Calculated properties

HISS run on substitutional tin (Sn_Ga) near the interface in an amorphous SiO2-on-InGaZnO4 stack, both layers amorphous, 0.2 angstroms inside the InGaZnO4 (amorphous) from interface 1 (remark: one site in one model; shallow levels aren't counted) finished: most stable charge state over the full EF range of the a-InGaZnO4 bandgap = 1 e
r2SCAN run on a-Al2O3/a-InGaZnO4 interface with a nearby oxygen vacancy, 5.1 angstroms inside the Al2O3 (amorphous) from interface 2 (remark: one site in one model; shallow levels aren't counted; includes a wider rearrangement of the stack; a lower structure may be missing) finished: most stable charge state over the full EF range of the a-InGaZnO4 bandgap = 2 e
HSE06 run on an O vacancy with added H near the interface of amorphous HfO2 on amorphous InGaZnO4, 1.0 Å into the amorphous InGaZnO4 from interface 1 (remark: one site in one model; shallow levels aren't counted; the passivant doesn't stay bonded at the defect; includes a wider rearrangement of the stack) finished: most stable charge state over the full EF range of the a-InGaZnO4 bandgap = 3 e